Calculated properties

## PdTe2 in Pa-3, (111) surface, 7.6 Å film
PBEsol results
workfunction: 4.86 eV

## Heusler Co$_2$MnGa(110), 6.0 Å film
PBEsol results
workfunction: 4.75 eV

## CoMn(110) in Pm$\bar{3}$m, cubic, 6.0 Å film
PBE results
workfunction: 4.68 eV

## CoFe, slab model of the (010) surface, about 12 Å thick ({110} on the underlying cubic axes), with W for the outermost Fe
LDA results
workfunction: 4.87 eV

## Nb$_4$CN(010) in P2$_1$/m, monoclinic, 9.3 Å film
PBEsol results
workfunction: 3.51 eV

## MnP-type palladium monogermanide(001), 6.2 Å film
r2SCAN results
workfunction: 4.43 eV

## PdAuSn$_8$(010) in C222, orthorhombic, 17.6 Å film
WC results
workfunction: 4.11 eV

## Pt3Pd2 in C2/m, (100) surface, 8.0 Å film
vdW-DF-C09 results
workfunction: 5.34 eV

## TiBi$_2$AlO$_6$(11$\bar{2}$0) in R$\bar{3}$, rhombohedral, 8.3 Å film
PBE results
workfunction: 4.21 eV

## PtCuAl4 in I422, (100) surface, 12.3 Å film
MS2 results
workfunction: 4.36 eV

## MnFePBr in Pmm2, orthorhombic, 2D form, 1 layer
LDA results
remark: doubtful
workfunction: 5.38 eV

## CaC2-type lutetium dicarbide(100), 8.8 Å film
r2SCAN results
workfunction: 3.29 eV